Calculated properties

Q: What does DFT-PBEsol give for Y2LuAu5 intermetallic [Amm2]?
A: The density of states within about 0.4 eV of the Fermi level is 0.547 states/eV per atom, the shear modulus (Hill average) is 35.32 GPa, the Young's modulus (Hill average) is 94.88 GPa, the highest zone-centre vibration of the computed cell is 159.7 cm⁻¹, the Poisson's ratio (Hill average) is 0.343 and the longitudinal speed of sound in a polycrystal is 3.355 km/s.

Q: What does DFT-PBEsol give for a slab cut parallel to the (110) plane of Mg4Ag5Zn intermetallic (about 9 Å thick)?
A: The theoretical band gap is 0.00 eV.

Q: What does PET-OMAD-S (machine-learned potential) give for Ca4Pd3PtIn2 intermetallic [P1]?
A: The formation energy is -0.75 eV/atom.

Task: estimate the DFT (r2SCAN) result for a substitutional S impurity at the O site (SO) (4-fold site) in barium lanthanum tantalum oxide (Ba2LaTaO6) [C2/m] (4.17% S).
Answer: theoretical widest gap near the Fermi level 3.576 eV and theoretical gap between filled and empty levels 3.576 eV

Q: What does DFT-PBEsol give for a (101) slab of SrNi4Sn2 intermetallic [I4/mcm] (8.2 Å film)?
A: The work function is 3.77 eV.

Task: estimate the hybrid DFT (HSE06) result for a (100) slab of Ag2Zn8Ga intermetallic [C2/m] (6.7 Å film).
Answer: work function 4.34 eV

Task: estimate the PET-OMAD-S (machine-learned potential) result for a neutral Nb interstitial (Nb_{i}) in niobium molybdenum nitride (NbMoN) [P3m1] (27-atom cell, from the pure elements).
Answer: formation energy 6.22 eV

Task: estimate the MACE-MPA-0 (machine-learned potential) result for a neutral Hg interstitial (Hg_{i}) in mercury zinc selenide (HgZnSe2) [P3m1] (48-atom cell, from the pure elements).
Answer: formation energy 1.24 eV

Task: estimate the PET-MAD-S 1.6+D3(BJ) (machine-learned potential) result for a substitutional Si impurity at the P site (SiP) in Ga3N2P [Imm2] (1 in 5).
Answer: substitution energy 1.51 eV

Q: What does DD-RSH-CAM give for MgCdZn2Te4 [P3m1]?
A: The theoretical widest gap near the Fermi level is 2.408 eV and the theoretical gap between filled and empty levels is 2.408 eV.

Task: estimate the DFT (r2SCAN) result for a (10-11) slab of Fe3Ga2 intermetallic [R-3m] (6.7 Å film).
Answer: magnetic moment 1.58 μB/atom

Task: estimate the DFT (r2SCAN) result for AgLiK2Rb2As2 [P-1].
Answer: volume 31.4 Å³/atom